DFT results

AFQMC run on cubic CaF2 finished: bulk modulus = 87 GPa [experiment: bulk modulus 82.71 GPa (single crystal)]
PET-MAD-S 1.6 (machine-learned potential) run on BeCdSSe (Pmc21) (remark: without LO-TO splitting) finished: highest optical phonon frequency at Γ = 590 cm-1
PET-OMAD-S+D3(BJ) (machine-learned potential) run on ordered AlP0.5Sb0.5 (R3m), -4.5% biaxial strain parallel to (10-10) finished: isotropic average of the lattice thermal conductivity tensor at 300 K = 17.78 W/m-K, 300 K lattice thermal conductivity (LTC) transverse to the c axis = 19.28 W/m-K, c-axis phonon thermal conductivity κph at T = 300 K = 14.78 W/m-K, lattice thermal conductivity (κxx + κyy + κzz)/3 at 300 K with one isotope per element = 17.90 W/m-K
r2SCAN run on NbW4Mo (C2/m), -1.5% uniaxial strain along [010] finished: softest optical mode frequency at q = 0 (negative if unstable) = 145.0 cm-1